Simulation summary

Crystal; Symmetry; Method; Enthalpy of formation [eV atom⁻¹]; experimental value
CaIr2Sn; No. 63; DFT-r2SCAN; -0.36; -
AgAl9P4Se8; No. 5; DFT-r2SCAN; -0.85; -
Li3Ca8Co5Si8O32; P-1; DFT-r2SCAN; -2.75; -
CsIr(SO4)2; P-1; DFT-HSE06; -1.38; -
AlMn4Sb4; No. 87; DFT-r2SCAN; -0.14; -
In2N4SnZn; No. 31; DFT-HSE06; 0.05; -
Cl2MoO2; No. 42; r²SCAN+rVV10; -1.66; Cl2MoO2 (phase not stated): formation enthalpy = -732.1 kJ/mol, or -1.518 eV/atom (298 K)
ordered In0.25Ga0.25Al0.5P; No. 31; DFT-r2SCAN; -0.58; -
As6Se17Ta49; No. 6; r²SCAN+rVV10; -0.48; -
F2O4Zn5; No. 8; DFT-r2SCAN; -1.77; -
CrMnPt2; No. 123; DFT-r2SCAN; -0.64; -
Al4GeSe2; No. 166; DFT-r2SCAN; -0.38; -
DyKSe2; No. 166; r²SCAN+rVV10; -2.06; -
C3Nb4Si MAX phase; -; DFT-r2SCAN; -0.61; -
TcFe2Pd5; I4/mmm; DFT-r2SCAN; 0.01; -
LiVO3·H2O; No. 1; r²SCAN+rVV10; -1.98; -
CPb2Ti2; No. 166; DFT-r2SCAN; -0.43; -
CaGaNi4; No. 65; DFT-r2SCAN; -0.28; -
Mg3ZnTe4; P-43m; r²SCAN+rVV10; -0.89; -
InAlP2; I-42d; DFT-r2SCAN; -0.56; -
C32GdN32NaNi8Zn6; No. 82; DFT-r2SCAN; 0.14; -
Pt9Rh15Sn4; No. 12; DFT-r2SCAN; -0.17; -
HgO4W; No. 29; r²SCAN+rVV10; -1.74; HgO4W (C2/c): formation enthalpy = -937 kJ/mol (298 K)
N3SbZn2; No. 12; r²SCAN+rVV10; 0.16; -
La2MgSnO6; R-3; DFT-r2SCAN; -3.06; -
BiO3Sc; No. 87; DFT-r2SCAN; -2.50; -
Ge5TiZr3; No. 193; DFT-r2SCAN; -0.61; -
As3OsPt3Sb3Te2; No. 4; r²SCAN+rVV10; -0.43; -
Bi4Br21Sb3; No. 146; r²SCAN+rVV10; -0.71; -
Al2FeO6V; No. 146; DFT-HSE06; -2.68; -
LaN4Zr3; No. 221; DFT-r2SCAN; -1.58; -
Li2FeO4; Fd-3m; r²SCAN+rVV10; -1.55; -